We ran PBEsol on GeSi9C2 (space group Cm) and found that its volume per atom is 16.4 Å³/atom.